| Crystal | Symmetry | Case | Functional | Electron work function [eV] |
|---|---|---|---|---|
| Ag6Al | - | (101) film, about 9 Å thick ({771} on the underlying cubic axes), with Zn for the outermost Ag | GGA-PBEsol | 4.22 |
| VCu2(0 0 1) surface | I4/mmm, no. 139 | film 11.3 angstroms in thickness | r2SCAN+D3(BJ)-ATM | 4.07 |